Calculated properties

## free pair of neutral mercury and lead atoms, lowest electronic state found, head-on collision, by centre-of-mass energy
scalar-relativistic PBE0 results
remark: not checked against measurements
turning-point distance for a collision energy of 300 eV: 1.074 Å
turning-point distance for a collision energy of 1000 eV: 0.813 Å
turning-point distance for a collision energy of 3000 eV: 0.608 Å

## Pt(111) (clean surface), reaction Hf(NMe2)4 → C8H23HfN4* + H* (by C-H scission; Hf(NMe2)4 = tetrakis(dimethylamido)hafnium) at a full inhibitor layer of (dimethylamino)trimethylsilane (bound by SiMe3(NMe2) → SiC5H14N* + ½ H2; 1.8 per nm²), 1.67 nm² cell, gas at 10 Pa
transition-state theory on r²SCAN+rVV10 results
remark: not checked against measurements; from a constrained structure, not a true saddle; with estimated vibrations
Arrhenius parameter E<sub>a</sub> for the rate constant from the adsorbed state at 250 °C: 0.48 eV
log10 of the forward prefactor in s⁻¹ at 250 °C, with the adsorbed state as the initial state: 9.2
log10[k(250 °C)/s⁻¹] for the adsorbed precursor state reacting: 4.6
log10 of the reverse rate constant in s⁻¹ at 250 °C: 11.4
log10 of the probability of reaction per gas-surface collision at 250 °C: -8.0

## HfZrO<sub>4</sub> in #7, vacancy–vacancy complex (VZr–VO), polar orthorhombic phase, Hf and Zr in alternate (001) planes, charge -1, spin 1/2, on the O site with 1 Hf and 2 Zr at a mean 2.11 Å, about C1 symmetry, nucleus: Zr with 7 O at 2.07 to 2.27 Å, 3.79 Å from the atom with the most spin
PBEsol on HSE06 geometries results
remark: this charge is never the stable one; the isotropic part lacks core polarization
Zr-91 spin-dipolar hyperfine constant A<sub>dip</sub> (A∥ = A<sub>iso</sub> + 2A_dip): -1.48 MHz

## free pair of neutral arsenic and ruthenium atoms, lowest electronic state found, positive if the Ru end is positive
scalar-relativistic r²SCAN results
dipole moment function μ(R) at R = 0.7 Å: -2.70 D
dipole moment function μ(R) at R = 0.8 Å: -1.67 D
dipole moment function μ(R) at R = 0.9 Å: -1.07 D
dipole moment function μ(R) at R = 1 Å: -0.22 D
dipole moment function μ(R) at R = 1.1 Å: -2.93 D
dipole moment function μ(R) at R = 1.2 Å: -2.15 D

## amorphous HfOF<sub>2</sub> (a-HfOF<sub>2</sub>), reaction Hf* + 4 F* + 2 SiBr4(g) → Hf vacancy + HfF2Br2(g) + 2 SiFBr3(g) at a top Hf atom (originally bonded to 6 F), 1.39 nm² cell
HSE06-D3(BJ)//r²SCAN+rVV10 results
remark: r2SCAN+rVV10 missed its lab check on which materials etch; one site of one small amorphous model
net reaction energy per atom removed: 1.95 eV

## N on O's site in amorphous In-Zn oxide (In:Zn = 1:5), at an O site originally bonded to Zn at 1.94 Å, Zn at 1.96 Å, Zn at 1.96 Å, Zn at 2.03 Å
HISS results
remark: a learned potential made the glass; not checked against measurements, and a related check on crystals missed; a single hole may be bound too weakly; one site in one model
donor level (0/1+) below E<sub>c</sub>: 1.21 eV
acceptor level (1−/0) below E<sub>c</sub>: 1.28 eV
donor level (0/1+) above E<sub>v</sub>: 1.87 eV
acceptor level (1−/0) above E<sub>v</sub>: 1.80 eV

## amorphous SiO<sub>2</sub> surface with an OH density of 4.1 nm⁻², tris(dimethylamino)silane adsorbed, 1.45 nm² cell, gas at 10 Pa
transition-state theory on HSE06-D3(BJ)//r²SCAN+rVV10 results
remark: not checked against measurements; one patch of a glass that a learned potential made; the slab has a lower form
base-10 logarithm of the equilibrium fractional coverage of the intact adsorbate at 250 °C, without reactions: -3.7

## bare Ir(111) slab, surface Ir atom (bonded to 9 Ir, and to N and Zr of the adsorbate; 0.2 Å above the adsorbate-free surface's top heavy atom; one of 2 alike) beside reacted ZrCp(NMe2)3 (split into C9H17N2Zr (on Ir) and C2H6N (on Ir)), coverage 0.98 per nm²
PBEsol ΔSCF on r²SCAN+rVV10 geometries results
remark: its lab check passed, but had no case like this; other products may be lower
Fermi-referenced Ir 4f7/2 XPS binding energy calibrated to a single measured peak: 60.67 eV
Ir 4f7/2 CLS relative to the substrate component: -0.14 eV

## H<sub>2</sub>O surface species on tetragonal MoSi<sub>2</sub>(110) with Mo and Si in the outermost layer
detailed balance with unit sticking on optB88-vdW//rev-vdW-DF2 results
remark: the same calculation in rev-vdW-DF2 missed its lab check on binding energies
common logarithm of the desorption rate coefficient k<sub>des</sub> in s⁻¹ at 200 °C: 8.1
common logarithm of the desorption rate coefficient k<sub>des</sub> in s⁻¹ at 300 °C: 9.3
common logarithm of the desorption rate coefficient k<sub>des</sub> in s⁻¹ at 400 °C: 10.0

## CH<sub>2</sub>C(O)O(ads) → CHC(O)O(ads) + H(ads) on the Rh(111) surface
r²SCAN+rVV10//rev-vdW-DF2 results
remark: the same calculation in rev-vdW-DF2 missed its lab check; the slab's lower magnetic state isn't used
activation energy from the adsorbed reactant: 0.92 eV

## wurtzite GaN in P63mc, P on N's site next to interstitial H, charge 0, spin 1/2, about Cs symmetry, nucleus: Ga with 3 N at 1.93 to 1.94 Å and 1 P at 2.27 Å, 3.95 Å from the atom with the most spin
DD-PBE0 on HSE06 geometries results
remark: this charge is never the stable one
nuclear quadrupole coupling constant (NQCC) of gallium-69: 12.5 MHz
∫(ρ↑ − ρ↓) dV over the atom's Voronoi cell: 0.129 electrons

## GeSi<sub>3</sub> in #115, Si-site Ag (AgSi), an ordered alloy, on the 2g site with 2 Si + 2 Ge neighbours at a mean 2.38 Å
r²SCAN with HSE06 band edges results
remark: a further charge may be stable; this method missed its lab check
highest thermodynamically stable charge state: 0.00 e
lowest charge state that is stable: -1 e

## OH⁻ formation from gaseous TiCl(OH)<sub>3</sub> by electron-induced ion-pair dissociation, leaving TiCl(OH)<sub>2</sub>⁺
CCSD(T)//ωB97X-D3(BJ) results
remark: not checked against measurements; some of this molecule's thresholds have a large triples correction
thermodynamic energy threshold E<sub>thr</sub> at 0 K: 10.69 eV

## a (110) superlattice of rock-salt MgO and BeO, 5 and 1 cation planes in turn, stress-free, space group Pm
DD-PBE0 on r²SCAN+rVV10 geometries results
remark: not checked against measurements
calculated E<sub>gap</sub>: 8.06 eV

## Ni<sub>2</sub>Si in #62, exchange of a host Ni atom with a neighboring Ni vacancy, 2.61 Å jump with fractional vector 0.37, 0, 0.27, from the 4c Ni site whose nearest neighbor is Si at 2.32 Å to the 4c Ni site whose nearest neighbor is Si at 2.29 Å
LAK + a wind-force scattering model results
remark: the same calculation in r2SCAN missed its lab check; its sign is often wrong in transition metals
K (= Z*<sub>w</sub>·ρ, j ∥ jump direction, negative along the electron flow): -77 micro-ohm cm

## W<sub>5</sub>Si<sub>3</sub> in #140, antisite W on the Si sublattice (WSi), the 4a Si site
r²SCAN + dilute-defect thermodynamics results
remark: not checked against measurements
low-temperature effective formation energy at exact stoichiometry: 1.59 eV

## amorphous multicomponent oxide with In, Ga and Zn cations in a mole ratio of 2:2:1, O atom (bonded to 2 In and 1 Ga; 3.46 Å from the defect) at interstitial H (charge -1; as H on metal; nearest metals Ga at 1.6 Å, In at 1.9 Å, Ga at 2.7 Å, Zn at 3.1 Å and Ga at 3.2 Å)
DFT (r2SCAN) results
remark: such values missed their lab check; a learned potential made the glass; usually not the lowest form at this charge
nuclear quadrupole coupling constant C_Q of ¹⁷O: 4.82 MHz
EFG tensor asymmetry: 0.36

## CuAu-ordered GaAlAs2 in P-4m2, Mg on Ga's site, an ordered alloy
HSE06 + a hydrogenic model with r²SCAN's band mass results
remark: not checked against measurements
acceptor level (1−/0) above E<sub>v</sub>: 0.04 eV
acceptor level (1−/0) below E<sub>c</sub>: 1.81 eV

## Cl substituting for Cu at the coincidence interface of Al-terminated θ-CuAl2(001) with O-terminated α-quartz SiO2(0001), one solute atom per 1.08 nm², matched at 3:5 surface cells, rotated by 15°, SiO2 strained by 3.5% and -0.4%
DFT (r2SCAN) results
remark: this method missed its lab check; an idealized interface, with no sites tried inside the SiO2; the partner has distorted; a lower structure may exist; the conductor would break within itself first; the fracture surfaces are metastable; the bare oxygen-rich face may have a lower form
Rice-Wang change in cleavage work per impurity atom (negative when embrittling), impurity left on the CuAl<sub>2</sub> side of the cleaved interface: 0.13 eV
ΔW<sub>sep</sub> (solute on the CuAl<sub>2</sub> fracture surface): 0.02 J/m²

## Zr<sub>5</sub>Sb<sub>3</sub>As in #193, r2SCAN structure
PBEsol + Boltzmann transport with a constant mean free path results
remark: the same calculation in r2SCAN missed its lab check
Hall carrier density at 295 K from the absolute value of the average Hall coefficient: 2.02 ×10²² cm⁻³
μ<sub>H</sub>/λ at 295 K (mean free path λ in nm): 1.68 cm²/(V s)

## Nb4N3 in I4/mmm, Co on Nb's site, the lowest of the inequivalent sites
RPBE on r²SCAN geometries results
remark: not checked against measurements
Co impurity formation energy, referenced to bulk Co and bulk Nb: 2.31 eV

## 4H-SiC, vacancy–O complex (VC–OC), 4H polytype, charge +1, spin 1/2, on the hexagonal site of C and the quasi-cubic site of C, about Cs symmetry
hybrid DFT (HSE06) results
spin population summed over all C atoms: 0.34 electrons
spin population summed over all O atoms: 0.00 electrons
spin population summed over all Si atoms: 0.66 electrons

## amorphous Si<sub>3</sub>N<sub>4</sub> surface with 4.3 NH<sub>2</sub> nm⁻² and 4.3 NH nm⁻², tetrakis(tert-butoxo)hafnium adsorbed, 2.33 nm² cell
ωB97M-V//r²SCAN+rVV10 results
remark: not checked against measurements; one patch of a glass that a learned potential made; the slab has a lower form
ΔE<sub>ads</sub> for the molecularly adsorbed state (negative = stable): -1.70 eV

## single Si-for-Al substitution 2.1 Å under the mixed Al–Ni termination of NiAl(110)
RPBE on rescaled rev-vdW-DF2 geometries results
remark: the same calculation in rev-vdW-DF2 missed its lab check on pure metals
E<sub>sub</sub> (Si replacing Al, solid Si and Al as references): 0.24 eV
segregation energy ΔE<sub>seg</sub> referenced to a like site 4.2 Å beneath the surface (negative values favour this site): -0.15 eV